Simulation summary

Q: What does optB88-vdW give for a neutral missing sulfur atom (VS) (next to 5 Pb and 1 Sn) in SnPb3S4 [No. 65] (32-atom cell, chemical potentials of the pure elements)?
A: The defect formation energy is 2.43 eV.

Q: What does GGA-PBE give for a neutral missing silicon atom (VSi) (site 2 of 2) in Si3GeO8 [No. 5] (24-atom cell, chemical potentials of the pure elements)?
A: The defect formation energy is 15.67 eV.

Task: estimate the GGA-PBE result for a neutral silicon-on-nitrogen antisite defect (SiN) in willemite-II trisilicon tetranitride (28-atom supercell, Si-rich conditions) (remark: doubtful: it includes the strain energy of another functional's geometry).
Answer: defect formation energy 6.13 eV

Q: What does MACE-MPA-0 (machine-learned potential) give for a neutral missing yttrium atom (VY) (site 1 of 2) in Y2ScAlN4 [No. 10] (32-atom cell, chemical potentials of the pure elements)?
A: The defect formation energy is 5.82 eV.

Task: estimate the PET-MAD-S 1.6 (machine-learned potential) result for a neutral selenium-on-tellurium antisite defect (SeTe) in Zn2SeTe [No. 115] (32-atom cell, chemical potentials of the pure elements).
Answer: defect formation energy -0.57 eV

Task: estimate the rVV10 result for a neutral missing tellurium atom (VTe) (site 1 of 2) in Sn2S2SeTe [No. 1] (24-atom cell, chemical potentials of the pure elements).
Answer: defect formation energy 0.45 eV

Task: estimate the PET-MAD-S 1.6 (machine-learned potential) result for a neutral Nb interstitial in NbP [I41md] (36-atom cell, P-rich).
Answer: defect formation energy 8.29 eV

Task: estimate the DFT-LDA result for a neutral cadmium-on-tellurium antisite defect (CdTe) (next to 3 Ni and 3 Ti) in a sheet of CdNiTiTe4 (28-atom cell, chemical potentials of the pure elements) (remark: doubtful: it includes the strain energy of another functional's geometry).
Answer: defect formation energy 1.21 eV

Task: estimate the GGA-PBE result for a neutral missing oxygen atom (VO) (next to 3 Mg and 1 Zn) in MgZnO2 [No. 156] (36-atom cell, chemical potentials of the pure elements).
Answer: defect formation energy 5.23 eV

Q: What does DFT-LDA give for a neutral H interstitial in Co2NiSi6 [C2/m] (36-atom cell, from the pure elements) (remark: doubtful: it includes the strain energy of another functional's geometry)?
A: The defect formation energy is 0.49 eV.

Q: What does PET-OMat-S+D3(BJ) (machine-learned potential) give for a neutral antimony-on-indium antisite defect (SbIn) (site 4 of 4) in In4GaAlSb6 [No. 6] (24-atom cell, chemical potentials of the pure elements)?
A: The defect formation energy is 1.20 eV.

Q: What does LAK give for a neutral Zn vacancy in ZnSnN2 [R3m] (28-atom cell, from the pure elements) (remark: doubtful: it includes the strain energy of another functional's geometry)?
A: The defect formation energy is 4.62 eV.

Task: estimate the rSCAN result for a neutral missing yttrium atom (VY) in zinc-blende yttrium mononitride (32-atom supercell, Y-rich conditions) (remark: doubtful: it includes the strain energy of another functional's geometry).
Answer: defect formation energy 9.35 eV

Q: What does GGA-PBE give for a neutral missing oxygen atom (VO) (4-fold site) in strontium titanium oxide [No. 99] (40-atom cell, chemical potentials of the pure elements)?
A: The defect formation energy is 5.06 eV.

Q: What does MACE-MPA-0 (machine-learned potential) give for a neutral oxygen self-interstitial (O_i) in zinc(II) oxide [No. 44] ((110) biaxial strain ε = -4.5%, 32-atom cell, O-rich limit)?
A: The defect formation energy is 2.00 eV.

Task: estimate the r2SCAN+rVV10 result for a neutral missing oxygen atom (VO) in Al3GaO6 [No. 148] (40-atom cell, chemical potentials of the pure elements) (remark: doubtful: it includes the strain energy of another functional's geometry).
Answer: defect formation energy 6.45 eV

Task: estimate the WC result for a neutral missing arsenic atom (VAs) (site 2 of 5) in In2Ga8As5Sb5 [No. 1] (40-atom cell, chemical potentials of the pure elements) (remark: doubtful: it includes the strain energy of another functional's geometry).
Answer: defect formation energy 2.45 eV

Q: What does r²SCAN give for a neutral missing vanadium atom (Va_V) in VTa2NbC4 [No. 25] (32-atom cell, chemical potentials of the pure elements)?
A: The defect formation energy is 3.84 eV.

Task: estimate the PW91 result for a neutral missing gallium atom (VGa) (site 3 of 3) in Ga3AlO6 [No. 146] (40-atom cell, chemical potentials of the pure elements) (remark: doubtful: it includes the strain energy of another functional's geometry).
Answer: defect formation energy 9.02 eV

Task: estimate the optB88-vdW result for a neutral missing sulfur atom (VS) (site 2 of 6) in WMoS3Se [No. 156] (36-atom cell, chemical potentials of the pure elements) (remark: doubtful: it includes the strain energy of another functional's geometry).
Answer: defect formation energy 3.14 eV

Q: What does SevenNet-l3i5 (machine-learned potential) give for a neutral sulfur self-interstitial (S_i) in antifluorite disodium sulfide (48-atom supercell, S-rich conditions)?
A: The defect formation energy is 0.76 eV.

Task: estimate the DFT-LDA result for a neutral In-on-Sc antisite in YSc2In2N5 [R-3m] (30-atom cell, from the pure elements) (remark: doubtful: it includes the strain energy of another functional's geometry).
Answer: defect formation energy 4.51 eV

Q: What does PBE+D4 give for a neutral missing gallium atom (VGa) (next to 1 Ga and 3 S) in InGa3Se3S [No. 156] (+2% biaxial strain in the (0001) plane of the ordered structure, 32-atom supercell, referenced to the pure elements) (remark: doubtful: it includes the strain energy of another functional's geometry)?
A: The defect formation energy is 2.89 eV.

Task: estimate the MS2 result for a neutral silicon-on-tin antisite defect (SiSn) in SnSiS2Se2 [No. 5] (+3% biaxial strain in the (001) plane ({110} in the parent tetragonal cell), 30-atom supercell, referenced to the pure elements) (remark: doubtful: it includes the strain energy of another functional's geometry).
Answer: defect formation energy -0.34 eV